Calculated properties

| Formula | Symmetry | System | Method | Remark | Result |
|---|---|---|---|---|---|
| HfSiO4 | I41/amd | B on Si's site next to N on O's site, charge -1, spin 1/2, about Cs symmetry, nucleus: B with 3 O at 1.50 to 1.51 Å and 1 N at 1.55 Å, part of the defect, 1.55 Å from the atom with the most spin | HSE06 hybrid DFT | in a test radical the isotropic part was over 25% off the all-electron value | isotropic hyperfine parameter a for ¹¹B -22.6 MHz; dipolar hyperfine coupling T of ¹¹B (A∥ = a_iso + 2T) 2.99 MHz |
| c-BN | - | carbon–carbon complex (C_{B}–C_{B}), charge +1, spin 1/2, about Cs symmetry, nucleus: B with 4 N at 1.55 to 1.60 Å, 2.56 Å from the atom with the most spin, mean of 2 alike | HSE06 hybrid DFT | in a test radical the isotropic part was over 25% off the all-electron value | isotropic hyperfine parameter a for ¹¹B 5.39 MHz; dipolar hyperfine coupling T of ¹¹B (A∥ = a_iso + 2T) 1.23 MHz |
| 3C-SiC | #216 | boron–phosphorus complex (B_{C}–P_{Si}), 3C polytype, charge +1, spin 1/2, about Cs symmetry, nucleus: B with 1 P at 1.86 Å and 3 Si at 1.95 to 2.02 Å, part of the defect and with the most spin | DD-PBE0 on HSE06 geometries | probably depends on the cell's size | isotropic hyperfine parameter a for ¹¹B 9.69 MHz; dipolar hyperfine coupling T of ¹¹B (A∥ = a_iso + 2T) 20.4 MHz; nuclear quadrupole coupling constant of ¹¹B 1.47 MHz; net unpaired spin inside the atomic Voronoi polyhedron 0.287 electrons |
| zinc-blende SiGe | F-43m | B on Si's site next to interstitial F, an ordered alloy, charge -1, spin 1/2, about C3v symmetry, nucleus: B with 1 F at 1.43 Å and 3 Ge at 2.14 Å, part of the defect, 3.63 Å from the atom with the most spin | HSE06 hybrid DFT | this charge is never the stable one; probably depends on the cell's size; in a test radical the isotropic part was over 25% off the all-electron value | isotropic hyperfine parameter a for ¹¹B 1.75 MHz; dipolar hyperfine coupling T of ¹¹B (A∥ = a_iso + 2T) 0.86 MHz |